Simulation summary

Pb2Zr7O16 (R-3) / DFT-PBE (remark: doubtful) / m_h* (harmonic average over directions): 1.001 m_e
ordered Mg0.5Zn0.5O (P3m1, #156), -2.4% (0001) biaxial strain / AM05 / m_h* (harmonic average over directions): 0.843 m_e / E(ε) − E(0): 11.21 meV atom⁻¹ / average in-plane stress (tensile positive): -6.306 GPa
ordered Sn1.5Ge0.5SiN4 (Imm2, #44) / DFT-PBEsol / m_h* (harmonic average over directions): 0.828 m_e
Sc2GaN3 (Immm) / DFT-PBE / m_h* (harmonic average over directions): 0.429 m_e
GaB3N3As (Pmm2, #25) / r²SCAN+D3(BJ) (remark: doubtful) / m_h* (harmonic average over directions): 0.378 m_e
MgCd3Zn2S6 (P3m1, #156), -2% (0001) biaxial strain / DFT-PBE / m_h* (harmonic average over directions): 0.452 m_e / E(ε) − E(0): 6.614 meV atom⁻¹ / average in-plane stress (tensile positive): -2.126 GPa
Ba2LaPO6 (Fm-3m, #225) / DFT-PBEsol (remark: doubtful) / m_h* (harmonic average over directions): 1.564 m_e
ordered SnS1.25Se0.75 (R3m, #160), ε_biax = +1.6% in the (0001) plane, all other strains zero / DFT (LDA) (remark: doubtful) / m_h* (harmonic average over directions): 0.901 m_e
Sn3PO4F3 (R3), +0.5% biaxial strain in the (0001) plane / DFT-PBE (remark: doubtful) / m_h* (harmonic average over directions): 4.579 m_e
Al2TaSbO8 (P2) / DFT (r2SCAN) (remark: doubtful) / m_h* (harmonic average over directions): 1.631 m_e
ordered Mg0.4Zn0.6O (R3m, #160) / DFT (LDA) / m_h* (harmonic average over directions): 0.830 m_e
SrAl2TiO6 (P4/mmm), on the lattice of SrAl2ZrO6 / DFT-PBE / m_h* (harmonic average over directions): 0.640 m_e
calcite-type gallium borate (R-3c, #167) / DFT-PBEsol (remark: doubtful) / m_h* (harmonic average over directions): 1.357 m_e
In3GaAl2N6 (P3m1, #156), -1.2% (11-20) biaxial strain / DFT-PBEsol / m_h* (harmonic average over directions): 0.353 m_e / E(ε) − E(0): 3.614 meV atom⁻¹ / average in-plane stress (tensile positive): -3.637 GPa
W2MoTe2SSe3, 2D sheet, biaxially strained in plane by +1.5% / DFT-PBE (remark: doubtful) / m_h* (harmonic average over directions): 0.485 m_e
Ba2AlTaO6 (barium aluminum tantalate) (P4/mmm, #123) / DFT-PBEsol (remark: doubtful) / m_h* (harmonic average over directions): 1.344 m_e
ordered Ga1.5Al0.5O3 (Cm, #8), -0.8% uniaxial deformation along [010] / DFT-PBE / m_h* (harmonic average over directions): 3.342 m_e / E(ε) − E(0): 0.633 meV atom⁻¹ / uniaxial tensile stress (negative in compression): -2.190 GPa
Pb2ZrSnO6 (P4/mmm, #123), under an applied pressure of 4 GPa / DFT (LDA) / m_h* (harmonic average over directions): 0.457 m_e
ScInAlN3 (P3m1), P3m1 order with 25% unlike pairs / DFT-PBEsol / m_h* (harmonic average over directions): 0.837 m_e / isotropic shear modulus μ (Hill approximation): 127.8 GPa / aggregate Young's modulus Y (VRH): 319.6 GPa / highest Γ-point phonon frequency of the simulation cell: 707.6 cm-1 / total energy with respect to the P-3m1 configuration with 33% unlike-atom pairs: -3.756 meV atom⁻¹ / VRH Poisson's ratio: 0.250
CdSiO3 (cadmium metasilicate) (C2/m, #12), at the lattice parameters of HgSiO3 / vdW-DF (remark: doubtful) / m_h* (harmonic average over directions): 2.354 m_e
Ba2PbHfO6 (P4/mmm, #123) / WC (remark: doubtful) / m_h* (harmonic average over directions): 1.171 m_e
Na3AlCSe (Ima2, #46), +1% (001) biaxial strain / WC (remark: doubtful) / m_h* (harmonic average over directions): 1.645 m_e
AlB3N4 (Imm2), at 1.5 GPa / DFT (r2SCAN) (remark: doubtful) / m_h* (harmonic average over directions): 1.077 m_e
SrMgSe2 (R-3m, #166) / PBEsol+D3 / m_h* (harmonic average over directions): 0.342 m_e / isotropic shear modulus μ (Hill approximation): 33.20 GPa / aggregate Young's modulus Y (VRH): 83.20 GPa / C11: 95.73 GPa / C12: 34.60 GPa
3R-molybdenum diselenide, -1.5% (0001) biaxial strain / GFN1-xTB (tight binding) (remark: doubtful: it relaxed to a cell whose proportions differ from the given one's by over 8%) / m_h* (harmonic average over directions): 1.471 m_e / E(ε) − E(0): 4.466 meV atom⁻¹ / average in-plane stress (tensile positive): -2.436 GPa; vs lab value: MoSe2 (phase not stated): hole mass = 0.67 m_e (monolayer, spin-resolved, lighter of two spin-split valence bands)
GeSiS4 (I-4) / LDA (VWN) / m_h* (harmonic average over directions): 1.233 m_e
ordered In0.875Al0.125P0.75As0.25 (Pm, #6) / DFT-PBE / m_h* (harmonic average over directions): 0.082 m_e
cubic Sc2O3 (Ia-3), +3.38% shear strain between [001] and [110] / DFT (r2SCAN) (remark: doubtful) / m_h* (harmonic average over directions): 1.735 m_e
Mg3Al2N4 (C2/c, #15), ε_biax = +3% in the (100) plane, all other strains zero / DFT (LDA) (remark: doubtful) / m_h* (harmonic average over directions): 0.679 m_e
ordered Al0.5In1.5O3 (R3, #146) / DFT-PBEsol (remark: doubtful) / m_h* (harmonic average over directions): 3.120 m_e
BN (boron nitride) (P-6m2, #187) / LDA (VWN) (remark: doubtful) / m_h* (harmonic average over directions): 0.911 m_e
alpha-PbO2-type titanium dioxide, +1% uniaxial deformation along [010] / GFN1-xTB (tight binding) / m_h* (harmonic average over directions): 1.076 m_e / E(ε) − E(0): 0.429 meV atom⁻¹ / uniaxial tensile stress (negative in compression): 1.585 GPa; vs lab value: unstrained TiO2 (anatase, I41/amd): hole mass = 0.8 m_e (298 K)